Computed values

## triclinic InSbSe₄ (P1̄, no. 2)
r2SCAN+D3(BJ) results
remark: doubtful: it includes the strain energy of another functional's geometry
ΔE vs. P2/m order: -25.57 meV per atom

## tetragonal Pb₄CdSe₅ (I4/mmm, no. 139)
r2SCAN results
V/N: 28.4 Å3/atom

## trigonal Bi₂ZrNb₃P₂ (P3m1, no. 156)
PBEsol results
V/N: 19.7 Å3/atom

## MgIrLi2 (I4/mmm)
HSE06 results
remark: doubtful: it includes the strain energy of another functional's geometry
E_f: -0.13 eV per atom

## PbFCl-type LaSF, -0.5% biaxial strain in the (001) plane
LDA results
directionally averaged hole effective mass (harmonic mean): 0.607 m0
strain energy: 0.467 meV per atom
average in-plane normal stress (+ tensile, − compressive): -0.839 GPa

## ludlockite Fe₄PbAs₁₀O₂₂, +0.5% biaxial strain in the (001) plane
HSE06 results
remark: not the ground state
largest local magnetic moment (spin contribution): 4.205 μB

## cubic Ag₃Zr (Pm3̄m, no. 221), on the lattice of VAg3
PET-OMat-S (machine-learned potential) results
bulk modulus: 154 GPa

## TaCoNi2 (P4/mmm)
EAM (force field) results
shear modulus (VRH average): 87.51 GPa
isotropic Young's modulus in the Voigt–Reuss–Hill (VRH) scheme: 231.7 GPa
C11: 295.8 GPa
C12: 185.2 GPa
C13: 179.9 GPa
C33: 289.8 GPa

## hexagonal V₄C₂SnGe (P6̄m2, no. 187)
r2SCAN results
C44: 115.5 GPa
Poisson's ratio νH in the Hill approximation: 0.275
polycrystalline longitudinal sound velocity: 6.517 km/s
isotropic aggregate VS: 3.628 km/s
Debye characteristic temperature from elastic data: 517.5 K

## orthorhombic Ti₂Zr₄BSb₂ (Amm2, no. 38), +1% biaxial strain in the (100) plane
SevenNet-l3i5 (machine-learned potential) results
V/N: 19.5 Å3/atom

## monoclinic C₂I₄O₂Pt₂ (C2/c, no. 15), at 2 GPa
r2SCAN+D3(BJ) results
remark: doubtful
conduction-band effective mass: 1.40 m0

## monoclinic Fe₂P₂O₇ (C2/m, no. 12), +1% uniaxial strain along [010]
PBEsol results
largest local magnetic moment (spin contribution): 3.605 μB
strain energy: 0.268 meV per atom
uniaxial stress (+ tensile, − compressive): 1.029 GPa

## ilmenite-type ZnSiO₃ (R3̄, no. 148), +3.6% uniaxial strain along [0001]
SOGGA results
remark: doubtful
directionally averaged hole effective mass (harmonic mean): 1.735 m0

## trigonal Ga₅InP₂As₄ (P3m1, no. 156)
HSE06 results
theoretical bandgap energy: 0.95 eV

## C6H9N3S2 (P21), +1.5% biaxial strain in the (001) plane
HSE06+D3(BJ) results
remark: doubtful: the cell isn't fully relaxed
V/N: 12.1 Å3/atom

## trigonal Al₂BN₂As (P3m1, no. 156), on the lattice of Al2BN2P
HSEsol results
theoretical bandgap energy: 0.00 eV

## tetragonal Ni₃Pd₂PtCo₄ (P4mm, no. 99), at 10 GPa
PBEsol results
(V − V0)/V0: -3.877 %

## anticotunnite Mg₂Si, at 12 GPa
r2SCAN results
longest Si–neighbour distance in the first coordination sphere: 2.899 Å
(V − V0)/V0: -13.80 %

## rhombohedral Tl₂O (R3̄m, no. 166), -0.75% uniaxial strain along [11-20]
r2SCAN+D3(BJ) results
strain energy: 0.228 meV per atom
uniaxial stress (+ tensile, − compressive): -0.345 GPa

## orthorhombic Au₃PSe₄ (Pmn2₁, no. 31)
PBEsol results
wavenumber of the lowest-lying optical phonon at the Brillouin zone centre (negative if imaginary): 10.67 1/cm

## trigonal GaNi₄Zr₂Sb (P3̄m1, no. 164)
r2SCAN results
DOS within ~0.2 eV of EF: 0.506 states/eV per atom

## BaSrFe4O8 (P-31m)
r2SCAN results
remark: not the ground state
magnetic moment: 1.43 Bohr magnetons per atom

## tetragonal Ag₆PNbS₈ (P4̄m2, no. 115)
HSE06 results
theoretical smallest valence-to-conduction band gap at the same k-point: 2.693 eV

## rhombohedral Be₃Ba₃As₂PH₃ (R3, no. 146), +0.8% biaxial strain in the (10-10) plane
PET-OMAD-S (machine-learned potential) results
strain energy: 0.844 meV per atom
average in-plane normal stress (+ tensile, − compressive): 0.945 GPa

## rhombohedral Sn₂WS₆ (R3̄, no. 148)
r2SCAN+rVV10 results
density: 5.120 g cm⁻³
mean NN distance: 2.451 Å
a: 6.358 Å
c lattice constant: 17.05 Å
average W-site bond length (6 nearest neighbors): 2.407 Å

## trigonal Pb₂AuPt (P3̄m1, no. 164)
PBEsol results
E_f: -0.14 eV per atom

## trigonal ZnMgS₂ (P3m1, no. 156)
HSE06 results
theoretical bandgap energy: 3.62 eV

## Mg2PdO3 (Immm)
r2SCAN results
E_f: -1.99 eV per atom

## triclinic C₁₆H₂₀Te₂ (P1̄, no. 2)
v2-sregTM results
remark: doubtful
conduction-band effective mass: 2.06 m0

## triclinic C₆Br₄F₈N₂O₆ (P1̄, no. 2)
HSE06+D3(BJ) results
remark: doubtful
directionally averaged hole effective mass (harmonic mean): 4.207 m0

## hexagonal LuBr₃ (P6₃/m, no. 176)
PBEsol+SOC results
directionally averaged hole effective mass (harmonic mean): 0.709 m0

## monoclinic RhAuS₂ (P2/c, no. 13)
PET-OMat-S (machine-learned potential) results
shear modulus (VRH average): 34.83 GPa
isotropic Young's modulus in the Voigt–Reuss–Hill (VRH) scheme: 93.86 GPa
Poisson's ratio νH in the Hill approximation: 0.347
polycrystalline longitudinal sound velocity: 4.306 km/s
isotropic aggregate VS: 2.082 km/s
Debye characteristic temperature from elastic data: 262.0 K